r²SCAN+rVV10 run on hexagonal InAlS3 (P61, #169) finished: computed Kane parameter Ep for the transition across the lowest direct bandgap = 1.02 eV
r2SCAN run on Dy6NpO12 (R-3) (remark: 4f levels left out) finished: computed Kane parameter Ep for the transition across the lowest direct bandgap = 0.00 eV
r2SCAN run on monoclinic Ba3Si2As4 (C2/c, #15) finished: computed Kane parameter Ep for the transition across the lowest direct bandgap = 0.00 eV
r2SCAN run on Bi2TiO5 (Cmc21), gap: HSE06, wavelength: 589, thickness: 500 finished: computed Kane parameter Ep for the transition across the lowest direct bandgap = 1.17 eV
r2SCAN run on trigonal InGeTe3 (P-31m, #162) finished: computed Kane parameter Ep for the transition across the lowest direct bandgap = 0.03 eV
r²SCAN+rVV10 run on Ba2InSbTe5 (Pnma) finished: computed Kane parameter Ep for the transition across the lowest direct bandgap = 0.68 eV
r²SCAN+rVV10 run on hexagonal InGaS3 (P61, #169) finished: computed Kane parameter Ep for the transition across the lowest direct bandgap = 1.57 eV
r²SCAN+U run on delafossite CuFeO2 (R-3m, #166), gap: HSE06, wavelength: 589, thickness: 100 finished: computed Kane parameter Ep for the transition across the lowest direct bandgap = 0.30 eV
r2SCAN run on CuNpS2 (P21/c) finished: computed Kane parameter Ep for the transition across the lowest direct bandgap = 0.12 eV
r²SCAN+rVV10 run on chalcopyrite LiInTe2 (I-42d) finished: computed Kane parameter Ep for the transition across the lowest direct bandgap = 2.78 eV
r2SCAN run on BiTaO4 (Pnna) finished: computed Kane parameter Ep for the transition across the lowest direct bandgap = 0.00 eV
r²SCAN+rVV10 run on tetragonal HfGeO4 (I41/a, #88), gap: HSE06, wavelength: 589, thickness: 500 finished: computed Kane parameter Ep for the transition across the lowest direct bandgap = 0.05 eV
r2SCAN run on La7Nb3W4O30 (P-1) finished: computed Kane parameter Ep for the transition across the lowest direct bandgap = 0.01 eV
r2SCAN run on cubic Ca3Ga2Si3O12 (Ia-3d, #230) finished: computed Kane parameter Ep for the transition across the lowest direct bandgap = 0.00 eV
r²SCAN+rVV10 run on Sr3AlSb3 (Cmce) finished: computed Kane parameter Ep for the transition across the lowest direct bandgap = 0.00 eV
r2SCAN run on orthorhombic Y4O4S3 (Amm2, #38) finished: computed Kane parameter Ep for the transition across the lowest direct bandgap = 0.00 eV
r²SCAN+U run on monoclinic Ca2V3O8 (C2/m, #12) finished: computed Kane parameter Ep for the transition across the lowest direct bandgap = 0.00 eV, computed energy of the absorption threshold above the fundamental gap = 0.45 eV, birefringence (λ = 589 nm) = 0.340, refractive index at 589 nm = 2.20